crystal	space group	method	remark	ΔH_f [eV/atom]
Mg3Cu6Al2Ga	C2/m	DFT (PBEsol)	-	-0.13
LaSb2O4Br	P4/mmm	hybrid DFT (HSE06)	-	-1.94
Ga3AlAs2Sb2	P3m1	rVV10	doubtful: it includes the strain energy of another functional's geometry	-0.21
Mg5TaO6	C2/m	BLYP	doubtful: a missing or small moment may come from starting with too little spin, or none	-2.41
TaWSiC3	P3m1	DFT (PBEsol)	-	0.22
Lu2In	P6_3/mmc	optB88-vdW	doubtful: it includes the strain energy of another functional's geometry	-0.32
W2NbB2	P4/mbm	SevenNet-0 (machine-learned potential)	-	-0.45
Hf3Mn2Pd	P4/mmm	vdW-DF-C09	-	-0.38
Zr2Ti2CoIrSi4	C222	DFT-LDA	doubtful: it includes the strain energy of another functional's geometry	-0.74
Mg2Nb2O7	C2/m	DFT (r2SCAN)	-	-2.99
YPdGe2	R-3m	DFT (r2SCAN)	-	-0.76
Pd3Ni3CuAu2In3	P-1	DFT-LDA	doubtful: it includes the strain energy of another functional's geometry	-0.24